| Crystal | Space group | System | Method | Remark | Result | lab value |
|---|---|---|---|---|---|---|
| thermal atomic layer deposition of CoAl from Co(CO)<sub>3</sub>(NO) followed by Al(C<sub>2</sub>H<sub>5</sub>)<sub>3</sub> on the mixed Al/Co-terminated CoAl(110) surface | - | doses: 10 Pa for 2 s then 100 Pa for 10 s, with 5 s purges | a mean-field microkinetic model on optB88-vdW//rev-vdW-DF2 (worse than guessing on published processes) | this model missed its lab check; growth from the precursor alone may be false; the model has no sink for the precursor's carbon, so any that stays limits growth; saturation is unsure, as dense layers rebuild the surface; no growth of CoAl, with solid Al2O3 favoured; that may be false, as this functional puts deposition too far uphill; the co-reactant alone keeps depositing its own metal | net Al growth per cycle (400 °C) 0.00 atoms/nm²; net Co growth per cycle (400 °C) 0.00 atoms/nm² | - |
| germanium (Ge) | Fd-3m, #227 | embedded four-layer slab with hexagonal stacking on (111), for the pair of bounding faces | PBEsol on r²SCAN geometries | not checked against measurements | fault energy 146 mJ/m² | - |
| silicon (Si) | - | interstitial C | G₀W₀@r²SCAN + r²SCAN relaxation energies | a lower state may be missing; not converged with the cell's size; not checked against measurements | transition level above valence band (+1/0) 0.55 eV | Si (Fd-3m): defect level above the valence band 0.27 eV (for C, interstitial, donor, (+/0)) |
| Ca2MgPd2 | Immm | r2SCAN structure, axes a < b < c | LAK | - | product ρλ of resistivity and mean free path (constant mean free path, along a) 12.4 ×10⁻¹⁶ Ω m²; product ρλ of resistivity and mean free path (constant mean free path, along b) 14.2 ×10⁻¹⁶ Ω m²; product ρλ of resistivity and mean free path (constant mean free path, along c) 16.8 ×10⁻¹⁶ Ω m²; product ρλ of resistivity and mean free path (constant mean free path, from the conductivity's mean over directions) 14.2 ×10⁻¹⁶ Ω m² | - |
| N2O adsorbed on hydroxylated wurtzite ZnO(10-10), with 3.0 terminal OH, 3.0 bridging OH and 3.0 H2O per nm² | - | coverage 0.75 per nm², intact | RPBE-D3//r²SCAN+rVV10 | not checked against measurements | adsorption energy (negative if bound) -0.29 eV | - |
| (Be, Sn)-codoped w-GaN with Be on 16.7% and Sn on 16.7% of cation sites | - | zero pressure, single Ga<sub>32</sub>Be<sub>8</sub>Sn<sub>8</sub>N<sub>48</sub> SQS realization, uniform (no nucleation or domain walls) switching through the layered hexagonal structure | r²SCAN+rVV10 | - | mean travel of the anions relative to the cations 1.265 Å; effective charge of an anion over its travel -2.97 e | - |
| surface reaction cyclo[CH(SiH<sub>3</sub>)CHCHCHCH](ads) → Cp(ads) + SiH<sub>3</sub>(ads) on Si-terminated C49-TiSi<sub>2</sub>(021) (a < c < b setting) | - | - | RPBE//rev-vdW-DF2 | the barrier may be too low, as DFT didn't follow the whole path | activation barrier from the adsorbed reactant 1.03 eV; energy of the transition state relative to the gas-phase reactant 0.91 eV | - |
| bare α-Al2O3(0001) | - | ordered monolayer of the phosphonic acid C12H24F3O3P (R-PO(OH)2 → RPO3H* + H*, R = 12,12,12-trifluorododecyl, H* on a surface anion), 3.41 molecules per nm², 2 per cell | rev-vdW-DF2 | protons moved, so the layer isn't quite the equation's product; includes a rearrangement of the surface | number of gauche bonds in the tails 0 per cell; mean number of bonds to the surface 2 per molecule; mean bond length from the molecule's O to the surface's Al 1.81 Å | - |
| tungsten (W) | Pm-3n, #223 | Al diffusion by exchange with a vacancy, substitutional on the W site, paired with V_W | PBEsol on r²SCAN geometries | the same calculation in r2SCAN missed its lab check on differences between solutes | activation energy of diffusion with equilibrium vacancies 6.40 eV; activation energy of diffusion at a fixed vacancy concentration 2.65 eV | - |
| bilayer of H-WSTe (S-W-Te from the bottom) on MoSe2 in AbA BcB stacking | - | stacking notation starts at the bottom, capitals mark anions, common in-plane lattice imposed on the layers | rev-vdW-DF2 | not checked against measurements; sensitive to the choice of valence shells | interlayer spacing between the facing atomic planes 3.022 Å | - |
| reaction (Cp)* → CHCHCHCHCH* on Co/Si-terminated CoSi(100) | - | - | harmonic transition-state theory on rev-vdW-DF2 | this method missed its lab check on barriers; the barrier may be too low, as DFT didn't follow the whole path | log10 of the forward rate constant in s⁻¹ (200 °C) 2.2; log10 of the forward rate constant in s⁻¹ (300 °C) 4.1; log10 of the forward rate constant in s⁻¹ (400 °C) 5.4; log10 of the backward rate constant in s⁻¹ (300 °C) 6.1 | - |
| Si–N bond rupture upon H<sub>3</sub>PO<sub>4</sub> attack on the silicon nitride model compound Si(NHSiH<sub>3</sub>)(NH<sub>2</sub>)<sub>2</sub>-NHSiH<sub>3</sub> in aqueous media | - | extra explicit waters: 3, etchant: 1 M, mechanism: associative | r²SCAN-D4/SMD//B3LYP-D4 | this method missed its lab check | Gibbs energy of the reactant complex relative to the separated reactants (25 °C) -14.0 kJ/mol; Gibbs energy of the first transition state relative to the separated reactants (Si-O forms, 25 °C) 5.3 kJ/mol; Gibbs energy of the first intermediate relative to the separated reactants (adduct, 25 °C) -35.1 kJ/mol; Gibbs energy of the second transition state relative to the separated reactants (2 H transfers, 25 °C) -20.7 kJ/mol; Gibbs energy of the second intermediate relative to the separated reactants (adduct, 25 °C) -39.8 kJ/mol; Gibbs energy of the third transition state relative to the separated reactants (Si-N breaks, 25 °C) -26.3 kJ/mol | - |
| the second intermediate in the aqueous cleavage of the Ge-O bond of GeF3-OGe(OH)3 (a cluster model of GeO2) by HF2⁻ | - | 3 further explicit waters, etchant at 1 mol/L, associative path; at this point: adduct | ωB97M-V/SMD//B3LYP-D4 | - | Ge-O Wiberg bond order (bond to the leaving group) 0.58; intrinsic atomic orbital charge on the central Ge 1.84 e; intrinsic atomic orbital charge on the leaving O -0.93 e | - |
| CH<sub>2</sub> on a (2×2)-O overlayer at fcc hollows on Ir(111), θ_O = 1/4 ML | - | adsorbed as the whole molecule, 0.98 per square nanometre | r²SCAN+rVV10 | partly dissociated, with a bond stretched by over 18%; at best metastable, as a reacted form is lower in r2SCAN+rVV10 | deformation energy of the surface 0.23 eV; deformation energy of the adsorbate 0.94 eV; interaction energy of the deformed adsorbate and surface -5.29 eV; nonlocal dispersion term of the adsorption energy -0.21 eV; zero-point energy change on adsorption 0.13 eV; highest harmonic wavenumber of the adsorbate 3082 cm-1 | - |
| atomic oxygen adsorbed on ruthenium (0001) with CO preadsorbed at 3.9 per nm² | - | in-plane cell area 1.02 nm² | RPBE//rev-vdW-DF2 | the same calculation in rev-vdW-DF2 missed its lab check on clean surfaces | formation energy (against H2O(g) and H2(g)) 0.00 eV; change in adsorption energy from the clean surface (positive if weaker) 0.19 eV | - |
| aqueous-phase conversion of [SbF<sub>4</sub>(OH)<sub>2</sub>]⁻ to [SbF<sub>5</sub>(OH)]⁻ by HF with release of H<sub>2</sub>O | - | - | LC-ωPBE-D3(BJ)/SMD//B3LYP-D4 with no outer waters | not checked against measurements, and ωB97M-V/SMD's mean absolute error on binding constants is 8.1 log units | log10 of the equilibrium constant at 25 °C 4.9 | - |
| gaseous SrF2 | - | name: strontium difluoride | B2GP-PLYP-D3(BJ)//ωB97X-D3(BJ) | not checked against measurements | vertical ionization energy 11.42 eV; adiabatic ionization energy 10.58 eV; vertical electron affinity 0.67 eV; adiabatic electron affinity 0.74 eV; anion vertical detachment energy 0.87 eV | - |
| Si(GeH<sub>3</sub>)<sub>3</sub>-GeH<sub>3</sub> + HO<sub>2</sub>⁻ reaction in aqueous solution (Si–Ge bond oxidation, SiGe cluster model) | - | 1 M etchant, +3 explicit H2O, multi-step oxidation | LC-ωPBE-D3(BJ)/SMD//B3LYP-D4 | this method missed its lab check | Gibbs energy of the reactant complex relative to the separated reactants (25 °C) 16.5 kJ/mol; Gibbs energy of the first transition state relative to the separated reactants (Si-O forms, 25 °C) 49.8 kJ/mol; Gibbs energy of the intermediate relative to the separated reactants (adduct, 25 °C) 38.9 kJ/mol; Gibbs energy of the second transition state relative to the separated reactants (Ge-O forms, Si-Ge breaks and O-O breaks, 25 °C) 103.1 kJ/mol; Gibbs energy of the product complex relative to the separated reactants (25 °C) -391.4 kJ/mol | - |
| amorphous InGaZnO4 (cooled at 3 K/ps) | - | Ga atom (bonded to 4 O at 1.80 to 1.90 Å), defect-free, quenched sample 7 | DFT-r2SCAN | such values missed their lab check; a learned potential made the glass | quadrupole coupling C_Q of ⁷¹Ga 18.1 MHz; field-gradient asymmetry η 0.27 | - |
| 5-layer stack of H-MoTe2 in AbA BcB CaC AbA BcB stacking | - | stacking notation starts at the bottom, capitals mark anions | r²SCAN+rVV10 | not checked against measurements | valence band maximum relative to the vacuum above (at Γ) -5.061 eV; share of the valence band maximum on layer 1 from the bottom 0.00 %; share of the valence band maximum on layer 2 from the bottom 3 %; share of the valence band maximum on layer 3 from the bottom 21 %; share of the valence band maximum on layer 4 from the bottom 52 %; share of the valence band maximum on layer 5 from the bottom 23 % | - |
| gaseous Bi(iPr)3 | - | from the crystal with space group Pc, 2 formula units per primitive cell | rev-vdW-DF2 | - | dipole moment 0.34 D; mean Bi-C bond length 2.321 Å | - |
| pair of neutral Ne and In atoms in vacuum | - | lowest state found, classical two-body scattering using the repulsive portion of V(R), COM collision energy | scalar-relativistic LDA | not checked against measurements | momentum-transfer cross section (at 100 eV) 3.42 Å²; momentum-transfer cross section (at 300 eV) 2.01 Å²; momentum-transfer cross section (at 1000 eV) 0.988 Å²; momentum-transfer cross section (at 3000 eV) 0.464 Å² | - |
| amorphous Si3N4 with 4.3 F and 4.3 NH per nm² | - | band of the Si-F stretch of F bonded to Si (mixed with the Si-N stretch of NH bonded to two Si; motion of the slab's own bonds; the higher in wavenumber of 2 such; 2 modes per cell), in-plane cell area of 1.2 nm² | DFT-PBEsol | such values missed their lab check in r2SCAN+rVV10; one small patch, and a learned potential made the glass | harmonic wavenumber (intensity-weighted mean) 908 cm-1 | - |
| titanium monosilicide (TiSi) | Pnma, #62 | Ti self-interstitial, Ti-Ti split interstitial on the Ti site, lowest-energy configuration found | DFT-r2SCAN | - | relaxation volume (96-site supercell) 22.0 Å³; Bader charge of the interstitial Ti atom 0.53 e | - |